Computed values

crystal; symmetry; system; theory; remark; result
anatase TiO2; I41/amd; vanadium (V, which isn't a vacancy) on Ti's site, charge 0, spin 1/2, about Cs symmetry, nucleus: Ti with 6 O at 1.90 to 1.99 Å, 3.77 Å from the atom with the most spin, mean of 2 alike; DFT-HSE06; hardly checked against measurements for such a metal; "isotropic hyperfine parameter a for ⁴⁷Ti -0.66 MHz; ⁴⁷Ti anisotropic hyperfine coupling b (A∥ = a + 2b) -0.24 MHz"
4H-SiC; P63mc; Cl on C's site next to Ti on Si's site, 4H polytype, charge +2, spin 1/2, on the quasi-cubic site of C and the quasi-cubic site of Si, about Cs symmetry, nucleus: Ti with 4 C at 1.96 to 2.34 Å, 1 Cl at 2.42 Å and 1 Si at 2.62 Å, part of the defect and with the most spin; DD-PBE0 on HSE06 geometries; "transition-metal guests' couplings missed their lab check; much of the isotropic part may be the PAW potential's error; the orbital term is left out, and may be large"; isotropic hyperfine parameter a for ⁴⁷Ti 31.1 MHz
baddeleyite (zirconia); -; pair made of an interstitial F atom and a Ti substitutional on Zr (Fᵢ–Ti_Zr), charge -2, spin 1/2, about C1 symmetry, nucleus: Ti with 7 O at 1.97 to 2.44 Å, part of the defect and with the most spin; DFT-HSE06; "transition-metal guests' couplings missed their lab check; much of the isotropic part may be the PAW potential's error; the orbital term is left out, and may be large"; isotropic hyperfine parameter a for ⁴⁷Ti 41.9 MHz
wurtzite aluminum nitride; -; pair made of a Ti substitutional on Al and a Si substitutional on Al (Ti_Al–Si_Al), charge +1, spin 1/2, about C1 symmetry, nucleus: Ti with 4 N at 1.95 to 2.06 Å, part of the defect and with the most spin; r2SCAN on HSE06 geometries; "transition-metal guests' couplings missed their lab check; much of the isotropic part may be the PAW potential's error; the orbital term is left out, and may be large; in a test radical the isotropic part was over 25% off the all-electron value"; isotropic hyperfine parameter a for ⁴⁷Ti 21.7 MHz
antiferrodistortive strontium titanate; -; Ni substitutional on Ti (Ni_Ti), charge -2, spin 1, about C4h symmetry, nucleus: Ti with 6 O at 1.82 to 2.05 Å, 3.85 Å from the atom with the most spin, mean of 6 alike; PBEsol on HSE06 geometries; "hardly checked against measurements for such a metal; some of the distortion may be the host's own"; "isotropic hyperfine parameter a for ⁴⁷Ti -3.43 MHz; ⁴⁷Ti anisotropic hyperfine coupling b (A∥ = a + 2b) -0.52 MHz"
ordered Hf₀.₅Zr₀.₅O₂; Pc, monoclinic; pair made of a Ti substitutional on Hf and a F substitutional on O (Ti_Hf–F_O), polar orthorhombic phase, Hf and Zr in alternate (001) planes, charge +2, spin 1/2, on the O site with 1 Hf and 2 Zr at a mean 2.11 Å, about C1 symmetry, nucleus: Ti with 6 O at 1.88 to 2.11 Å and 1 F at 2.44 Å, part of the defect, 2.1 Å from the atom with the most spin; r2SCAN on HSE06 geometries; "transition-metal guests' couplings missed their lab check; much of the isotropic part may be the PAW potential's error; the orbital term is left out, and may be large; in a test radical the isotropic part was over 25% off the all-electron value"; isotropic hyperfine parameter a for ⁴⁷Ti 6.55 MHz
zircon-type hafnium silicate; -; pair made of a Ti substitutional on Hf and a N substitutional on O (Ti_Hf–N_O), charge 0, spin 1/2, about Cs symmetry, nucleus: Ti with 7 O at 2.01 to 2.27 Å and 1 N at 2.06 Å, part of the defect, 2.06 Å from the atom with the most spin; DFT-HSE06; transition-metal guests' couplings missed their lab check; "isotropic hyperfine parameter a for ⁴⁷Ti 4.25 MHz; ⁴⁷Ti anisotropic hyperfine coupling b (A∥ = a + 2b) -0.39 MHz"
monoclinic gallium oxide; -; pair made of a Ti substitutional on Ga and a Be substitutional on Ga (Ti_Ga–Be_Ga), charge +1, spin 1/2, on the Ga site with 4 O at a mean 1.84 Å and the Ga site with 6 O at a mean 2.00 Å, about Cs symmetry, nucleus: Ti with 6 O at 1.87 to 2.10 Å, part of the defect, 3.51 Å from the atom with the most spin; DD-PBE0 on HSE06 geometries; transition-metal guests' couplings missed their lab check; "isotropic hyperfine parameter a for ⁴⁷Ti 0.05 MHz; ⁴⁷Ti anisotropic hyperfine coupling b (A∥ = a + 2b) -0.10 MHz"